DFT results

* initial complex of MoH2Cl3 with AlH3 on the gas-phase ligand-exchange pathway to MoH3Cl2 + AlH2Cl, multiplicity = 2: ωB97X-D3(BJ) Mo-Cl distance (bond that the reaction breaks) 2.27 Å, Mo-Cl Mayer bond order (bond that the reaction breaks) 1.12, Al-H distance (bond that the reaction breaks) 1.81 Å, Al-H Mayer bond order (bond that the reaction breaks) 0.31, Mo-H distance (bond that the reaction forms) 1.73 Å, Mo-H Mayer bond order (bond that the reaction forms) 0.62
* hafnium disulfide (HfS2) [P-3m1], 1T polytype, uniaxial tension along [2-1-10], all other stress components relaxed: r²SCAN+rVV10 (remark: past the first instability in r2SCAN+rVV10) gap between the layers (at 25.6% tensile strain) 2.470 Å
* titanium disilicide (TiSi2) [Cmcm], S interstitial migration, the diffusing sulfur pushes a host silicon atom off its site and takes its place along the way: RPBE on rescaled r²SCAN geometries (remark: not checked against measurements; an unconverged hop may be higher) migration barrier for diffusion in three dimensions (without zero-point energy) 1.25 eV, migration barrier for diffusion in three dimensions (with zero-point energy from r2SCAN) 1.22 eV
* fluorinated (-111)-oriented surface of monoclinic-phase HfO2 with fluorine at 18.3 atoms per square nanometre, one impact of a neutral 75 eV Ar atom, incidence ⊥ surface, F 1.14 Å off the incident axis at height 1.0 Å, Hf 1.30 Å off it at depth 0.5 Å, slab T = 0 K, depth from the top host atom (+ below, − above): r²SCAN molecular dynamics (remark: one trajectory, not a mean) depth of the projectile (at 0.7 fs) -4.00 Å, depth of the projectile (at 4.1 fs) -3.35 Å, depth of the projectile (at 7.5 fs) -2.70 Å, depth of the projectile (at 11 fs) -2.05 Å, depth of the projectile (at 14.7 fs) -1.41 Å, depth of the projectile (at 18.8 fs) -0.79 Å